crystal & case & functional & remark & result \\
\hline
N_O near the a-Al$_{2}$O$_{3}$/a-InGa$_{3}$Zn$_{2}$O$_{8}$ interface & a-Al$_{2}$O$_{3}$ side, 5.2 Å from interface 1, site with 4 Al nearest neighbors & TASK & one site in one model; includes a wider rearrangement of the stack; not converged with the cell's size; the same calculation in HSE06 missed its lab check & (+5/+3) charge transition level above the a-InGa$_{3}$Zn$_{2}$O$_{8}$ VBM 0.53 eV; (+3/+1) charge transition level above the a-InGa$_{3}$Zn$_{2}$O$_{8}$ VBM 0.83 eV \\
C replacing O, plus added H, near the interface of an amorphous HfO$_{2}$ layer on amorphous InGa$_{3}$Zn$_{2}$O$_{8}$ & z = 0.1 Å into amorphous HfO$_{2}$, with z = 0 at interface 1 & TASK & one site in one model; a metastable level in HSE06; the glass itself may hold the carrier; includes a wider rearrangement of the stack; its depth differs with its charge; the same calculation in HSE06 missed its lab check & (+2/+1) charge transition level above the a-InGa$_{3}$Zn$_{2}$O$_{8}$ VBM 2.10 eV \\